hydroxylated α-cristobalite SiO2(101) (single silanols, 4.9 OH/nm²), reaction O-H* + Ta(OMe)5 → O-Ta(OMe)4* + MeOH (first ligand exchange), 1.63 nm² cell | HSE06-D3(BJ)//r2SCAN+rVV10 | computed pre-reaction bandgap of the thin slab with surface states included 7.75 eV | energy of the slab's highest occupied state with respect to vacuum prior to reaction -9.20 eV | position of the initial slab's lowest empty electronic state relative to E_vac -1.44 eV | computed thin-slab E_g at the TS including surface states 6.33 eV | computed gap between the highest occupied and lowest unoccupied levels of the reacted thin slab (surface states included, any gaseous product removed) 6.51 eV | position of the slab's highest filled level on the vacuum scale following the reaction and release of any volatile product -7.76 eV
amorphous Si2N2O surface bearing 1.7 NH2 groups, 3.4 OH groups and 3.4 NH groups per square nanometer, etch step (*NH)2(*O)SiF + H2O(g) → (*NH)2SiF(OH) + *OH (H2O breaking the Si-O back bond), at the Si that starts bonded to F at 1.59, O at 1.64, N at 1.69 and N at 1.71 Å, whose 1.64 Å bond breaks, 1.18 nm² cell | HSE06-D3(BJ)//r2SCAN+rVV10 (remark: its edge-sharing tetrahedra may be unusually reactive; one patch of a glass that a learned potential made; one site of one small amorphous model; the surface is metastable, as it has a lower form) | computed bandgap of the thin slab with surface states in the adsorbed-product configuration 5.27 eV
Al2O3(0001) (α phase) with a fluorinated surface of 5.1 terminal and 5.1 bridging F per square nanometre, etch step *AlF2 + HCl(g) → *AlF2-Cl + H (on 1 O) (HCl splitting its H-Cl bond), 1.37 nm² cell | HSE06-D3(BJ)//r2SCAN+rVV10 | computed pre-reaction bandgap of the thin slab with surface states 7.61 eV | energy of the highest occupied state of the initial slab, referenced to vacuum -11.19 eV | lowest unoccupied orbital energy of the initial slab on the absolute vacuum scale -3.59 eV | computed E_g of the thin slab at the TS, surface states included 7.33 eV | computed bandgap of the thin slab with surface states in the adsorbed-product configuration 7.04 eV
slab of Si(110) whose top-layer atoms are each capped with one H, etch step (*Si)(*SiH)2Si• + C2F6(g) → (*Si)(*SiH)2SiF + CF3(CF2)(g) (the dangling bond taking F from C2F6), 1.25 nm² cell | r2SCAN+rVV10 (remark: its k-points omit Γ, so the gap may be too wide) | computed pre-reaction bandgap of the thin slab with surface states 1.21 eV | computed E_g of the thin slab at the TS, surface states included 1.00 eV | computed electronic band gap of the thin slab model at the end of the step, including surface states, with any evolved gas removed 2.08 eV